| Compound | Symmetry | System | Method | Electronic DOS in a window of about ±0.2 eV centered on the Fermi energy [states/eV per atom] | Near-EF spin polarization [%] | Largest single-site spin moment (m_max) [Bohr magnetons] |
|---|---|---|---|---|---|---|
| Os2Co3Ge | P-3m1 | on the lattice of Fe2Co3Ge | SCAN | 0.781 | -36.98 | 1.419 |
| Mn4GaGe3 (manganese gallium germanide) | R3, #146 | - | r2SCAN | 0.564 | -37.75 | 2.901 |